Computed values

We ran r2SCAN on triclinic Sr2RhRuO8 in #1 (remark: without LO-TO splitting) and found that its highest-frequency Γ mode without LO–TO splitting is 785 cm⁻¹.